{"compound": "Cd1 Pb1 Te2", "space_group": "R3m, #160", "method": "PBE+D3(BJ)", "lattice constant a [angstrom]": 4.534, "length of lattice vector c [angstrom]": 24.98, "ρ [g/cm3]": 6.437, "mean NN distance [angstrom]": 2.885, "average layer-to-layer distance [angstrom]": 8.328}
{"compound": "S2 Se2 Ti1 W1", "space_group": "Cm, #8", "method": "PBE+D3(BJ)", "lattice constant a [angstrom]": 12.21, "unit-cell parameter b [angstrom]": 3.274, "length of lattice vector c [angstrom]": 5.762, "ρ [g/cm3]": 6.646, "mean NN distance [angstrom]": 2.443, "conventional unit cell angle β [°]": 100.1}
{"compound": "In2Si2O7", "space_group": "C2/m", "system": "Sb substituting for Si, 1 in 6", "method": "DFT-PBEsol", "lattice constant a [angstrom]": 6.596, "unit-cell parameter b [angstrom]": 8.853, "length of lattice vector c [angstrom]": 4.793, "average distance from the dopant site to its 4 nearest neighbors [angstrom]": 1.963, "ΔV/V (per-atom volumes) [%]": 2.692}
{"compound": "ordered Al0.75In0.25Sb", "space_group": "P-43m, #215", "method": "DFT-PBE", "lattice constant a [angstrom]": 6.327}
{"compound": "ScAl2N3", "space_group": "P63mc", "method": "DFT-PBEsol", "lattice constant a [angstrom]": 3.235, "length of lattice vector c [angstrom]": 15.42}
{"compound": "Cd1 Pb1 Sn1 Te3", "space_group": "Cm, #8", "method": "DFT-PBEsol", "lattice constant a [angstrom]": 19.28, "unit-cell parameter b [angstrom]": 4.434, "length of lattice vector c [angstrom]": 8.800, "ρ [g/cm3]": 7.457, "mean NN distance [angstrom]": 3.076, "conventional unit cell angle β [°]": 103.6}
{"compound": "GeSi3O8", "space_group": "C2/m", "method": "DFT-PBE", "lattice constant a [angstrom]": 8.601, "unit-cell parameter b [angstrom]": 5.518, "length of lattice vector c [angstrom]": 4.312}
{"compound": "C5 Ta2 Zr3", "space_group": "R-3m, #166", "method": "DFT-PBE", "lattice constant a [angstrom]": 3.254, "length of lattice vector c [angstrom]": 40.01, "ρ [g/cm3]": 9.446, "mean NN distance [angstrom]": 2.284, "shortest interatomic contact [angstrom]": 2.256}